When Ca₄Be₃(SeO₄)F₁₂ [P1, no. 1] is calculated with r²SCAN+rVV10, the net magnetization is 0.0 μB per atom.

When the ThRu₂P₂ (101̄1) surface [P3₂21, no. 154] is calculated with r2SCAN (remark: may be polar), the surface energy σ is 1.6 J m⁻².

When InTi₇NbSi₁₅O₄₈ [P1, no. 1] is calculated with r²SCANh, the volumetric mass density is 3.37 g cm⁻³.

We ran PET-OMat corrected by r²SCAN, by classical dynamics on Cu₃Se₂ [Imma, no. 74] (element: Cu, temperature: 600, vacancies: 0) (remark: from simulated cells that differ widely) and found that its base-10 logarithm of the tracer self-diffusion coefficient of copper at 600 K with no defects introduced (value or upper bound) is -6.85 log₁₀ of cm²/s.

When Tl23Ga(P2O7)6 [P31m] is calculated with HSE06, the theoretical band gap is 2.7 eV.

We ran r²SCAN+rVV10 on Ba₂SrLa₅Ga₁₂ [Pmm2, no. 25] and found that its G is 29 GPa and its Young's modulus (Y) is 70 GPa.

We ran r²SCAN+rVV10 on CsSn9Se18 [P-3m1] and found that its mean atomic volume is 36 Å3/atom.

When an In-for-Sn substitution (InSn) in Mg₃ZrSn₄I₁₈ [P3, no. 143] is calculated with the study of a defect (r²SCAN+rVV10, against HSE06's band edges, with one trapped carrier's self-interaction removed), the dopant formation energy at mid-gap is 0.35 eV.

We ran r²SCAN+rVV10 on SrPtTe [P213] and found that its G is 16 GPa and its Young's modulus (Y) is 45 GPa.

When BaIr2 [P4132] is calculated with r2SCAN, the ΔHf is -0.4 eV per atom.

When Gd₈Fe₇O₂₄ [P1̄, no. 2] is calculated with HSE06, the theoretical band gap is 1.8 eV.

We ran r²SCAN, against HSE06's band edges on O vacancy in CaSc2O4 [Pnma] and found that its depth of the V_O donor level below the conduction band edge is 1.06 eV and its depth ΔE of the deepest defect level from the closer of Ec and Ev is 2.07 eV.

When AgCuBeSiTe₄ [P2, no. 3] is calculated with HSE06+D3, the theoretical minimum direct band gap is 1.70 eV, the theoretical energy gap including spin-orbit interaction is 1.41 eV, the volumetric mass density is 5.92 g cm⁻³ and the energy relative to the most stable decomposition products is 7 meV atom⁻¹.

We ran r2SCAN on the (001) surface of Sr2Ag5Zn5 [Pmmm] and found that its surface energy σ is 0.8 J m⁻².

We ran r2SCAN on MoO3 [I23] and found that its ΔHf is -2.1 eV per atom. Experiment gives MoO3 (MoO3 type, Pnma) a formation enthalpy of -745.6 kJ/mol (298 K).

We ran r2SCAN on Sc₂TiC₂ [P3̄m1, no. 164] and found that its theoretical band gap is 0.0 eV.